Within HSE06@PBE, a (110)-oriented film of PbSe (~9 Å thick) is found to have an ionization energy of 5.10 eV.

Neutral gallium on the tellurium site (Ga_Te) in a sheet of Ga4TeSeS2 (calculated in a cell of 32 atoms) was studied in r2SCAN meta-GGA, where its theoretical widest gap near the Fermi level equals 0.730 eV and its theoretical gap between filled and empty levels equals 0.000 eV.

A free-standing 2D crystal of CuSnO2 [P4mm] (3 layers thick) was studied in DFT-LDA (remark: doubtful), where its density of states within about 0.2 eV of the Fermi level equals 0.338 states/eV per atom.

As substituting for Ge (site 3 of 3) in a sheet of GeP (1 in 18) was studied in PBE+D3 (remark: doubtful: it includes the strain energy of another functional's geometry), where its substitution energy equals 1.18 eV.

Within PET-OMat-S (machine-learned potential), rock-salt HfN [Fm-3m] is found to have a longitudinal speed of sound in a polycrystal of 5.631 km/s, a transverse speed of sound in a polycrystal of 3.140 km/s and an elastic Debye temperature of 459.1 K. Measurements on it find a Debye temperature of 421 K (calorimetric).

The (010) surface plane of SnO2 [Pbca] (9.7 Å thick film) was studied in rigid-ion Morse (force field), where its surface energy equals 2.31 J/m².

Si12C10SnGe [Amm2] was studied in SCAN (remark: doubtful: it includes the strain energy of another functional's geometry), where its formation energy equals 0.00 eV per atom.

Within DFT (PBE), the (0001) surface of α-quartz SiO2 [P3221] (5.5 Å film) is found to have a surface energy of 2.16 J/m². When SiO2 (quartz, P3121) is measured, the mean surface energy is 0.78 J/m² (powder).